Q: What does DFT-PBE give for calcium copper antimonide (CaCuSb) (P63/mmc, #194)?
A: The net magnetization is 0.0 μ_B/atom.

Q: What does r²SCAN+U+rVV10 give for cesium chromium bromide (CsCrBr3) (C2/c, #15)?
A: The net magnetization is 0.0 μ_B/atom.

Q: What does r²SCAN+U give for cobalt scandium fluoride (Co3Sc2F15) (P2/m, #10)?
A: The net magnetization is 0.0 μ_B/atom.

Q: What does DFT-PBEsol give for actinium hafnium arsenide (Ac3HfAs5) (P63/mcm, #193)?
A: The net magnetization is 0.0 μ_B/atom.